Computed values

We ran HISS+SOC on Ta4Cr3 (P6/mmm) and found that its elastic tensor component C33 is 414.0 GPa, its elastic tensor component C44 is 49.40 GPa, its Poisson's ratio (Voigt–Reuss–Hill average) is 0.365, its longitudinal wave velocity of the polycrystalline aggregate is 4.948 km s⁻¹, its transverse elastic wave velocity in the polycrystal is 2.281 km s⁻¹ and its elastic-constant Debye temperature T_D is 309.1 K.
We ran DFT (PBEsol) on GaGeBi (R-3m) and found that its elastic tensor component C33 is 90.73 GPa, its elastic tensor component C44 is 19.97 GPa, its Poisson's ratio (Voigt–Reuss–Hill average) is 0.307, its longitudinal wave velocity of the polycrystalline aggregate is 3.325 km s⁻¹, its transverse elastic wave velocity in the polycrystal is 1.754 km s⁻¹ and its elastic-constant Debye temperature T_D is 190.7 K.